Q: What does DFT-r2SCAN give for the MAX-phase Zr₂InN(0001) surface?
A: The surface energy is 1.86 J/m².

Q: What does DFT-r2SCAN give for the ErMgNi(101̄0) surface (P6̄2m, no. 189) (spin-unpolarized)?
A: The surface energy is 1.26 J/m².

Task: estimate the r2SCAN+rVV10 result for the KXe₃₄F(101̄0) surface (P6̄m2, no. 187).
Answer: surface energy 0.07 J/m²

Task: estimate the DFT-r2SCAN result for the LiCuSnS₃(110) surface (Cc, no. 9).
Answer: surface energy 0.41 J/m²

Q: What does DFT-r2SCAN give for the (20-21) surface of La3Ni2PtAl3 (P-62m) (no spin)?
A: The surface energy is 1.13 J/m².

Task: estimate the DFT-r2SCAN result for the ZrPtAu₂(100) surface (Pmmn, no. 59).
Answer: surface energy 1.44 J/m²

Q: What does r2SCAN+U+rVV10 give for the Gd₂CuO₄(102) surface (I4/mmm, no. 139)?
A: The surface energy is 1.40 J/m².

Q: What does DFT-r2SCAN give for the Co₁₆Si₇BP₈(012̄) surface (P1, no. 1) (spin-unpolarized)?
A: The surface energy is 2.13 J/m².

Q: What does DFT-r2SCAN give for the Li₈MgNi(110) surface (P4mm, no. 99)?
A: The surface energy is 0.60 J/m².

Q: What does DFT-r2SCAN give for the Be₁₁Al₂Si₁₁P₂₄(100) surface (C2, no. 5)?
A: The surface energy is 1.16 J/m².

Q: What does DFT-r2SCAN give for the NiAl₇(111) surface (Fm3̄m, no. 225) (spin-unpolarized)?
A: The surface energy is 0.91 J/m².

Task: estimate the r2SCAN+rVV10 result for the LiBa₂BiTe(101̄1) surface (P6₃/mmc, no. 194) (remark: may be polar).
Answer: surface energy 0.68 J/m²